Computed values

Q: What does HSE06 give for O on N's site next to Ti on Al's site in wurtzite AlN (P63mc) (charge -1, spin 3/2, about C1 symmetry, nucleus: Al with 3 N at 1.90 to 1.95 Å and 1 O at 1.91 Å, 2.85 Å from the atom with the most spin)?
A: The ²⁷Al nuclear quadrupole coupling constant (NQCC) is 6.06 MHz, the η_EFG is 0.38, the spin density integrated over the atom's Voronoi cell is 0.212 electrons, the s-orbital spin population in the atom's PAW sphere is 0.014 electrons, the spin-up minus spin-down p occupation in the atom's PAW sphere is 0.032 electrons and the integrated d spin density inside the atomic PAW sphere is 0.019 electrons.

Q: What does r2SCAN on HSE06 geometries give for the complex formed by C on the Al site and Ge on the Al site in alpha-aluminium oxide (#167) (charge +1, spin 1/2, about C3 symmetry, nucleus: Al with 6 O at 1.79 to 2.16 Å, 3.14 Å from the atom with the most spin, mean of 3 alike)?
A: The ²⁷Al nuclear quadrupole coupling constant (NQCC) is 6.55 MHz and the spin density integrated over the atom's Voronoi cell is 0.007 electrons.